Calculated properties

Crystal; Space group; System; Functional; Result
2H-Au (11-20) surface; -; 7.1 Å film; DFT-r2SCAN; "nearest-neighbor distance averaged over all atoms 2.762 Å; extent of the slab's atomic coordinates along the surface normal 5.551 Å; min. internuclear distance 2.758 Å"
hcp Ru; P63/mmc; (10-11) surface, 10.2 Å film; DFT-r2SCAN; "nearest-neighbor distance averaged over all atoms 2.578 Å; extent of the slab's atomic coordinates along the surface normal 8.343 Å; min. internuclear distance 2.521 Å"
Ba2Sn3O8 (barium tin oxide); C2/m; (110) surface plane, 11.4 Å film; DFT-HSE06; "nearest-neighbor distance averaged over all atoms 2.108 Å; extent of the slab's atomic coordinates along the surface normal 9.485 Å; min. internuclear distance 1.928 Å"
V3Cu; Cmmm; (010) surface, 7.8 Å film; DFT-r2SCAN; "nearest-neighbor distance averaged over all atoms 2.424 Å; extent of the slab's atomic coordinates along the surface normal 5.843 Å; min. internuclear distance 2.404 Å"
IrGaGe2 (iridium gallium germanide); Cmcm; (001) surface plane, 11.7 Å film; DFT-r2SCAN; "nearest-neighbor distance averaged over all atoms 2.526 Å; extent of the slab's atomic coordinates along the surface normal 10.69 Å; min. internuclear distance 2.476 Å"
YScPd4Sn2 intermetallic; R-3m; (11-20) surface plane, 6.9 Å film; DFT-r2SCAN; "nearest-neighbor distance averaged over all atoms 2.767 Å; extent of the slab's atomic coordinates along the surface normal 4.937 Å; min. internuclear distance 2.671 Å"
Mn2Fe3 intermetallic; C2/m; (100) surface plane, 11.5 Å film; DFT-PBEsol; "nearest-neighbor distance averaged over all atoms 2.380 Å; extent of the slab's atomic coordinates along the surface normal 10.21 Å; min. internuclear distance 2.373 Å"
Zr4S7Se; Cm; free-standing 2D crystal, 2 layers; HSE06+D3; "nearest-neighbor distance averaged over all atoms 2.564 Å; thickness excluding van der Waals radii 9.181 Å; average spacing between adjacent layers 6.112 Å"
YGa3 intermetallic; Pm-3m; (111) surface plane, 9.7 Å film; DFT-r2SCAN; "nearest-neighbor distance averaged over all atoms 2.903 Å; extent of the slab's atomic coordinates along the surface normal 7.526 Å; min. internuclear distance 2.821 Å"
HgZn3S3Se (11-20) surface; R3m; 7.8 Å film; DFT-HSE06; "nearest-neighbor distance averaged over all atoms 2.334 Å; extent of the slab's atomic coordinates along the surface normal 6.711 Å; min. internuclear distance 2.265 Å"
Ag5Se4 (silver selenide); I4/m; (101) surface plane, 11.8 Å film; DFT-PBEsol; "nearest-neighbor distance averaged over all atoms 2.561 Å; extent of the slab's atomic coordinates along the surface normal 8.943 Å; min. internuclear distance 2.514 Å"
Pb3O4 (lead oxide); Pbam; (100) surface plane, 17.0 Å film; DFT-HSE06; "nearest-neighbor distance averaged over all atoms 2.200 Å; extent of the slab's atomic coordinates along the surface normal 16.19 Å; min. internuclear distance 2.114 Å"
La2AgIn3 intermetallic; P3m1; (11-20) surface plane, 4.9 Å film; DFT-r2SCAN; "nearest-neighbor distance averaged over all atoms 3.002 Å; extent of the slab's atomic coordinates along the surface normal 2.904 Å; min. internuclear distance 2.895 Å"
Mg3PdCu intermetallic; Cmcm; (100) surface plane, 4.5 Å film; DFT-r2SCAN; "nearest-neighbor distance averaged over all atoms 2.604 Å; extent of the slab's atomic coordinates along the surface normal 2.868 Å; min. internuclear distance 2.583 Å"
PdAl4Si (palladium aluminum silicide); I41/amd; (110) surface plane, 10.5 Å film; DFT-r2SCAN; "nearest-neighbor distance averaged over all atoms 2.517 Å; extent of the slab's atomic coordinates along the surface normal 8.601 Å; min. internuclear distance 2.453 Å"
HfCrAl4 intermetallic; Pmma; (001) surface plane, 13.1 Å film; DFT-r2SCAN; "nearest-neighbor distance averaged over all atoms 2.588 Å; extent of the slab's atomic coordinates along the surface normal 10.89 Å; min. internuclear distance 2.456 Å"
CaIn2SnBi2 intermetallic; Pmc21; (110) surface plane, 4.2 Å film; DFT-PBEsol; "nearest-neighbor distance averaged over all atoms 3.041 Å; extent of the slab's atomic coordinates along the surface normal 3.089 Å; min. internuclear distance 2.995 Å"
Mg3Bi2 intermetallic; R-3c; (0001) surface plane, 8.6 Å film; DFT-r2SCAN; "nearest-neighbor distance averaged over all atoms 2.905 Å; extent of the slab's atomic coordinates along the surface normal 6.545 Å; min. internuclear distance 2.884 Å"
Ba2HfS2Se2 (100) surface; I4/mmm; 9.8 Å film; DFT-HSE06; "nearest-neighbor distance averaged over all atoms 2.730 Å; extent of the slab's atomic coordinates along the surface normal 7.816 Å; min. internuclear distance 2.366 Å"
rock-salt YS (001) surface; -; 16.4 Å film; DFT-r2SCAN; "nearest-neighbor distance averaged over all atoms 2.698 Å; extent of the slab's atomic coordinates along the surface normal 14.15 Å; min. internuclear distance 2.603 Å"
Zr6C3N2 (110) surface; C2/m; 14.1 Å film; DFT-r2SCAN; "nearest-neighbor distance averaged over all atoms 2.199 Å; extent of the slab's atomic coordinates along the surface normal 13.13 Å; min. internuclear distance 2.065 Å"
MgSn5 intermetallic; P-62m; (10-10) surface plane, 4.9 Å film; DFT-PBEsol; "nearest-neighbor distance averaged over all atoms 3.057 Å; extent of the slab's atomic coordinates along the surface normal 3.016 Å; min. internuclear distance 2.998 Å"
Ge2SeTe; Pmc21; sheet, 1 layer; r2SCAN+rVV10; "nearest-neighbor distance averaged over all atoms 2.591 Å; thickness excluding van der Waals radii 2.707 Å; lattice parameter a 4.021 Å; cell length b 4.452 Å"
La2ScZn intermetallic; P4mm; (110) surface plane, 10.0 Å film; DFT-r2SCAN; "nearest-neighbor distance averaged over all atoms 3.016 Å; extent of the slab's atomic coordinates along the surface normal 7.916 Å; min. internuclear distance 2.737 Å"
TaCoNi2 intermetallic; -; (100)-cut slab, about 7 Å thick, with Mn for the outermost Co; DFT-PBEsol; "nearest-neighbor distance averaged over all atoms 2.451 Å; thickness excluding van der Waals radii 5.723 Å; substituent–host nearest-neighbor distance in the film 2.519 Å"
CoAuSn4 intermetallic; P4/mmm; (101) surface plane, 14.8 Å film; DFT-r2SCAN; "nearest-neighbor distance averaged over all atoms 2.688 Å; extent of the slab's atomic coordinates along the surface normal 13.10 Å; min. internuclear distance 2.558 Å"
Ba2CaSeO6; Fm-3m; (110) surface, 8.7 Å film; DFT-HSE06; "nearest-neighbor distance averaged over all atoms 2.021 Å; extent of the slab's atomic coordinates along the surface normal 8.125 Å; min. internuclear distance 1.716 Å"
PtPd3Bi8 intermetallic; R-3; (0001) surface plane, 11.7 Å film; DFT-r2SCAN; "nearest-neighbor distance averaged over all atoms 2.782 Å; extent of the slab's atomic coordinates along the surface normal 12.12 Å; min. internuclear distance 2.725 Å"
LaHfSbO6; P312; (11-20) surface, 8.1 Å film; DFT-HSE06; "nearest-neighbor distance averaged over all atoms 1.994 Å; extent of the slab's atomic coordinates along the surface normal 7.123 Å; min. internuclear distance 1.896 Å"
SrCaNi3 intermetallic; P3m1; (11-20) surface plane, 8.0 Å film; DFT-r2SCAN; "nearest-neighbor distance averaged over all atoms 2.458 Å; extent of the slab's atomic coordinates along the surface normal 6.497 Å; min. internuclear distance 2.297 Å"
TiSiC2 (11-20) surface; P3m1; 8.1 Å film; DFT-r2SCAN; "nearest-neighbor distance averaged over all atoms 1.876 Å; extent of the slab's atomic coordinates along the surface normal 6.767 Å; min. internuclear distance 1.784 Å"
RbCuCl3 (rubidium copper chloride); I4/mmm; (100) surface plane, 13.6 Å film; DFT-r2SCAN; "nearest-neighbor distance averaged over all atoms 2.451 Å; extent of the slab's atomic coordinates along the surface normal 13.42 Å; min. internuclear distance 2.156 Å"